Computed values

MoW2Al3O12 in C2/m, #12 by PBEsol+DMFT => largest screened d-shell local moment in the paramagnetic phase 0.682 Bohr magnetons, maximum instantaneous local moment of a d shell 1.611 Bohr magnetons
ZrCo2P2(11-20) slab in P-3m1, #164, 3.6 Å slab by PBEsol+DMFT => largest screened d-shell local moment in the paramagnetic phase 0.593 Bohr magnetons, maximum instantaneous local moment of a d shell 1.479 Bohr magnetons, m*/m_band 1.851
LaRhGe in C2/m, #12 by PBEsol+DMFT => largest screened d-shell local moment in the paramagnetic phase 0.000 Bohr magnetons, maximum instantaneous local moment of a d shell 1.188 Bohr magnetons, m*/m_band 1.031
FeGe2 in I4/mcm, (100) surface, 5.8 Å film by PBEsol+DMFT => largest screened d-shell local moment in the paramagnetic phase 1.284 Bohr magnetons, maximum instantaneous local moment of a d shell 2.056 Bohr magnetons, m*/m_band 3.215
CaFe2BiO6 in R3, #146, manganese-for-iron substitution (MnFe) (site 2 of 2), 1 out of 8 by PBEsol+DMFT => largest screened d-shell local moment in the paramagnetic phase 4.327 Bohr magnetons, maximum instantaneous local moment of a d shell 4.407 Bohr magnetons
D019 Ti3In in P63/mmc, #194, gallium-for-indium substitution (GaIn), 1 out of 6 by PBEsol+DMFT => largest screened d-shell local moment in the paramagnetic phase 0.253 Bohr magnetons, maximum instantaneous local moment of a d shell 1.694 Bohr magnetons
rubidium manganese bromide (RbMnBr3) in P63/mmc, #194 by PBEsol+DMFT (remark: not the ground state) => largest screened d-shell local moment in the paramagnetic phase 4.858 Bohr magnetons, maximum instantaneous local moment of a d shell 4.872 Bohr magnetons
ZrIr2Ni in P4/mmm, #123, hafnium-for-zirconium substitution (HfZr), x_Hf = 25% by PBEsol+DMFT => largest screened d-shell local moment in the paramagnetic phase 0.134 Bohr magnetons, maximum instantaneous local moment of a d shell 1.064 Bohr magnetons
β-germanium nitride in P63/m, #176, nickel-for-germanium substitution (NiGe), x_Ni = 8.33% by PBEsol+DMFT => largest screened d-shell local moment in the paramagnetic phase 1.385 Bohr magnetons, maximum instantaneous local moment of a d shell 1.757 Bohr magnetons
CoPd2Sb8 in P-1 by PBEsol+DMFT => largest screened d-shell local moment in the paramagnetic phase 0.073 Bohr magnetons, maximum instantaneous local moment of a d shell 1.330 Bohr magnetons, m*/m_band 1.056
CaCo2Si2N in I4/mmm, #139, boron-for-nitrogen substitution (BN), 1 out of 5 by PBEsol+DMFT => largest screened d-shell local moment in the paramagnetic phase 0.111 Bohr magnetons, maximum instantaneous local moment of a d shell 1.341 Bohr magnetons
HfZrV2S8 in C2/m, #12, sheet, 2 layers thick by PBEsol+DMFT => largest screened d-shell local moment in the paramagnetic phase 0.883 Bohr magnetons, maximum instantaneous local moment of a d shell 1.899 Bohr magnetons, m*/m_band 1.936
FeNi4Al in C2/m, (100) surface, 7.6 Å film by PBEsol+DMFT => largest screened d-shell local moment in the paramagnetic phase 2.220 Bohr magnetons, maximum instantaneous local moment of a d shell 2.563 Bohr magnetons
BaCaCuBiO5 in P4mm, #99 by PBEsol+DMFT => largest screened d-shell local moment in the paramagnetic phase 0.011 Bohr magnetons, maximum instantaneous local moment of a d shell 0.402 Bohr magnetons
Co3Cu4 in R3m, #160, gold-for-copper substitution (AuCu) (site 3 of 4), x_Au = 25% by PBEsol+DMFT => largest screened d-shell local moment in the paramagnetic phase 1.086 Bohr magnetons, maximum instantaneous local moment of a d shell 1.684 Bohr magnetons
Ti6VSb2 in P-62m by PBEsol+DMFT => largest screened d-shell local moment in the paramagnetic phase 0.209 Bohr magnetons, maximum instantaneous local moment of a d shell 1.895 Bohr magnetons
Na2MnSnO4 in P2/m, #10 by PBEsol+DMFT => largest screened d-shell local moment in the paramagnetic phase 4.842 Bohr magnetons, maximum instantaneous local moment of a d shell 4.857 Bohr magnetons
Sc2FeZnC in C2/m by PBEsol+DMFT => largest screened d-shell local moment in the paramagnetic phase 0.210 Bohr magnetons, maximum instantaneous local moment of a d shell 1.776 Bohr magnetons, m*/m_band 1.260
Ta3Mo in C2/m, (100) surface, 4.6 Å film by PBEsol+DMFT => largest screened d-shell local moment in the paramagnetic phase 0.123 Bohr magnetons, maximum instantaneous local moment of a d shell 1.762 Bohr magnetons, m*/m_band 1.029
Fe6Co in R-3m, #166 by PBEsol+DMFT => largest screened d-shell local moment in the paramagnetic phase 1.913 Bohr magnetons, maximum instantaneous local moment of a d shell 2.403 Bohr magnetons
MnPd2Sn in Fm-3m, #225 by PBEsol+DMFT => largest screened d-shell local moment in the paramagnetic phase 3.941 Bohr magnetons, maximum instantaneous local moment of a d shell 4.021 Bohr magnetons
Fe6GeSi in P4/mmm, #123, ruthenium-for-iron substitution (RuFe) (next to 8 Fe and 4 Ge), 1 out of 24 by PBEsol+DMFT => largest screened d-shell local moment in the paramagnetic phase 1.488 Bohr magnetons, maximum instantaneous local moment of a d shell 2.166 Bohr magnetons
WCrFeAl in F-43m, #216 by PBEsol+DMFT => largest screened d-shell local moment in the paramagnetic phase 0.616 Bohr magnetons, maximum instantaneous local moment of a d shell 1.941 Bohr magnetons
TiRuCoGe in F-43m, #216 by PBEsol+DMFT => largest screened d-shell local moment in the paramagnetic phase 0.616 Bohr magnetons, maximum instantaneous local moment of a d shell 1.478 Bohr magnetons
211 MAX phase Ti2AlC, gold-for-titanium substitution (AuTi), 1 out of 16 by PBEsol+DMFT => largest screened d-shell local moment in the paramagnetic phase 0.116 Bohr magnetons, maximum instantaneous local moment of a d shell 1.559 Bohr magnetons
NbCoNiAl in F-43m, (110) surface, 4.2 Å film by PBEsol+DMFT => largest screened d-shell local moment in the paramagnetic phase 0.301 Bohr magnetons, maximum instantaneous local moment of a d shell 1.785 Bohr magnetons, m*/m_band 1.314
Sc3MnAl3Si2 in P31m, #157 by PBEsol+DMFT (remark: not the ground state) => largest screened d-shell local moment in the paramagnetic phase 1.970 Bohr magnetons, maximum instantaneous local moment of a d shell 2.596 Bohr magnetons
Ta2NbVN4(11-20) slab in P-6m2, #187, 5.8 Å slab by PBEsol+DMFT => largest screened d-shell local moment in the paramagnetic phase 0.897 Bohr magnetons, maximum instantaneous local moment of a d shell 1.919 Bohr magnetons, m*/m_band 1.425
Fe2Ga2S5 in P-3m1, #164, sheet, 2 layers thick by PBEsol+DMFT (remark: not the ground state) => largest screened d-shell local moment in the paramagnetic phase 3.767 Bohr magnetons, maximum instantaneous local moment of a d shell 3.804 Bohr magnetons
Nb2Co3Zn2(0001) slab in R-3m, #166, 6.3 Å slab by PBEsol+DMFT => largest screened d-shell local moment in the paramagnetic phase 0.338 Bohr magnetons, maximum instantaneous local moment of a d shell 1.753 Bohr magnetons, m*/m_band 1.330
Co3Ni in P63/mmc, W substituting for Ni, 1 in 6 by PBEsol+DMFT => largest screened d-shell local moment in the paramagnetic phase 0.826 Bohr magnetons, maximum instantaneous local moment of a d shell 1.619 Bohr magnetons
RuCo2Cu in R3m by PBEsol+DMFT => largest screened d-shell local moment in the paramagnetic phase 1.052 Bohr magnetons, maximum instantaneous local moment of a d shell 1.712 Bohr magnetons